Simulation summary

Task: estimate the r2SCAN+rVV10 result for AgIn4AlTe8 (P-42m).
Answer: mean onsite force constant of the silver atoms 51 N/m, mean onsite force constant of the indium atoms 112 N/m, mean onsite force constant of the aluminum atoms 127 N/m and mean onsite force constant of the tellurium atoms 100 N/m

Task: estimate the r2SCAN+rVV10 result for rhombohedral ordered Mg0.2Cd0.8Te (No. 160).
Answer: mean onsite force constant of the magnesium atoms 79 N/m, mean onsite force constant of the cadmium atoms 77 N/m and mean onsite force constant of the tellurium atoms 101 N/m

Task: estimate the DFT-r2SCAN result for rhombohedral F4 La2 S1 (No. 166).
Answer: mean onsite force constant of the lanthanum atoms 175 N/m, mean onsite force constant of the sulfur atoms 84 N/m and mean onsite force constant of the fluorine atoms 92 N/m

Q: What does r2SCAN+rVV10 give for tetragonal Ba1 S3 (No. 113)?
A: The mean onsite force constant of the barium atoms is 67 N/m and the mean onsite force constant of the sulfur atoms is 134 N/m.

Q: What does DFT-r2SCAN give for orthorhombic S5 Sn1 Tb2 (No. 55)?
A: The mean onsite force constant of the terbium atoms is 120 N/m, the mean onsite force constant of the tin atoms is 170 N/m and the mean onsite force constant of the sulfur atoms is 118 N/m.

Q: What does r2SCAN+U give for triclinic Ag1 Ni2 O6 Te1 (No. 1)?
A: The mean onsite force constant of the silver atoms is 158 N/m, the mean onsite force constant of the nickel atoms is 183 N/m, the mean onsite force constant of the tellurium atoms is 620 N/m and the mean onsite force constant of the oxygen atoms is 203 N/m.

Q: What does r2SCAN+rVV10 give for monoclinic Cd1 Cu2 Ge1 S1 Te3 (No. 8)?
A: The mean onsite force constant of the copper atoms is 67 N/m, the mean onsite force constant of the cadmium atoms is 78 N/m, the mean onsite force constant of the germanium atoms is 166 N/m, the mean onsite force constant of the tellurium atoms is 125 N/m and the mean onsite force constant of the sulfur atoms is 136 N/m.

Task: estimate the r2SCAN+rVV10 result for tetragonal Se2 Sn1 (No. 122).
Answer: mean onsite force constant of the tin atoms 196 N/m and mean onsite force constant of the selenium atoms 110 N/m

Task: estimate the r2SCAN+U result for orthorhombic Cu1 Fe2 O8 Sr3 (No. 25).
Answer: mean onsite force constant of the strontium atoms 105 N/m, mean onsite force constant of the copper atoms 263 N/m, mean onsite force constant of the iron atoms 297 N/m and mean onsite force constant of the oxygen atoms 130 N/m

Q: What does r2SCAN+U+rVV10 give for hexagonal Cl3 Co1 Rb1 (No. 194)?
A: The mean onsite force constant of the rubidium atoms is 20 N/m, the mean onsite force constant of the cobalt atoms is 108 N/m and the mean onsite force constant of the chlorine atoms is 66 N/m.

Task: estimate the DFT-r2SCAN result for orthorhombic Cd1 Li2 O4 Si1 (No. 62).
Answer: mean onsite force constant of the lithium atoms 82 N/m, mean onsite force constant of the cadmium atoms 158 N/m, mean onsite force constant of the silicon atoms 715 N/m and mean onsite force constant of the oxygen atoms 276 N/m

Q: What does DFT-r2SCAN give for orthorhombic Ni1 Sc1 Sn1 (No. 62)?
A: The mean onsite force constant of the scandium atoms is 91 N/m, the mean onsite force constant of the nickel atoms is 103 N/m and the mean onsite force constant of the tin atoms is 167 N/m.